Calculated properties

According to PET-MAD-S 1.6 (machine-learned potential), SnPb2CdS4 in P4/mmm has a compression modulus of 60 GPa.
At the HISS level, a neutral vacancy on the manganese sublattice in Mg3MnO4 in Cmmm (32 atoms/cell) (remark: doubtful) shows a theoretical width of the largest electronic gap close to EF of 2.231 eV.
At the MVS level, BaPdP in P-6m2 (remark: doubtful) shows a mean density of states in a window of roughly ±0.4 eV centred on EF of 0.715 states/eV per atom.
According to SOGGA, the neutral nickel self-interstitial in La3Pt2NiIn3 in P31m (27-atom cell, chemical potentials of the pure elements) (remark: doubtful: it includes the strain energy of another functional's geometry) has a formation energy of 0.9 eV.
According to r2SCAN+rVV10, lanthanum incorporated on the yttrium sublattice in YTaN2 in R-3m (substituted fraction x = 1/7) has an energy of substitution of 1.2 eV.
According to r2SCAN meta-GGA, a neutral Ge vacancy in SrRuGe3 in P63/mmc (30-atom cell) (remark: doubtful: the average over energy may be far from the value at the Fermi level itself, and can even change the other way) has a mean density of states in a window of roughly ±0.4 eV centred on EF of 0.356 states/eV per atom.
According to DFT (PBEsol), Zr substituting for Nb (site 3 of 3) in BaNb7O9 in P4/mmm (1 in 14) has an energy of substitution of -0.9 eV.
According to r2SCAN+SOC, Se substituting for W in WAs2 in C2/m (1 in 12) has a mean density of states in a window of roughly ±0.4 eV centred on EF of 0.362 states/eV per atom.
At the r2SCAN meta-GGA level, a neutral vacancy on the nitrogen sublattice (next to 1 Ga and 3 In) in In2Ga2N3As in R3m (32-atom cell, chemical potentials of the pure elements) shows a formation energy of 2.1 eV.
According to DFT (PBEsol), the (101) surface of tetragonal WO3 in P4/ncc (6.6 Å film) has a surface energy per unit area of 0.8 J m-2.
At the HSE06 hybrid DFT level, a thin (11-20)-oriented layer of PdSnSe2 (thickness: approx. 8 Å, indexing: ordered cell, substitution: Fe for outermost Sn) shows a theoretical band-gap energy of 0.0 eV.
At the r2SCAN meta-GGA level, nickel incorporated on the iridium sublattice in TiIrCo6 in P4/mmm (substituted fraction x = 1/4) (remark: doubtful) shows a mean density of states in a window of roughly ±0.4 eV centred on EF of 0.845 states/eV per atom, a spin polarisation in the vicinity of the Fermi level of -62.06 %, a total spin moment ms of the cell of 38.97 μB and a highest spin moment of any atom of 1.872 μB.
According to r2SCAN meta-GGA, cobalt incorporated on the chromium sublattice in tetragonal dichromium boride (substituted fraction x = 1/16) has a mean density of states in a window of roughly ±0.4 eV centred on EF of 0.721 states/eV per atom.
At the PBEsol+DMFT level, the (10-10) surface of HfPdSi in P-62m (7.6 Å film) shows a theoretical band-gap energy of 0.0 eV.
At the HSEsol level, a neutral magnesium-on-palladium antisite in Mg5Pd in P4/mmm (24 atoms/cell) shows a mean density of states in a window of roughly ±0.4 eV centred on EF of 0.335 states/eV per atom.
According to HSE06 hybrid DFT, the (001) face of HfNb2Sb in Cmcm (3.6 Å thick layer) has a mean density of states in a window of roughly ±0.2 eV centred on EF of 0.894 states/eV per atom.